Computed values

Task: estimate the r²SCAN result for the (111) surface plane of Sn₂Pd in Cmce, orthorhombic.
Answer: workfunction 4.4 eV

Task: estimate the r²SCAN result for the (0001) surface plane of Hf₂Al₂CuN₅ in R-3m, rhombohedral.
Answer: workfunction 4.7 eV

Q: What does r²SCAN give for the (116) surface of TiAl2 in I41/amd?
A: The workfunction is 4.5 eV.

Task: estimate the r²SCAN result for the (321) surface plane of Ga₄Fe in Im-3m, cubic.
Answer: workfunction 4.3 eV